Formula  Space group  Case  Method  Lowest q = 0 optical phonon frequency ν_opt (minus sign if imaginary) [cm^-1]
fluorite-type nickel disilicide  -  +1.5% biaxial strain parallel to (001), zero out-of-plane strain  DFT-PBE  278.0
Ag7Mg  P-6m2  -  PET-OMat-S (machine-learned potential)  71.42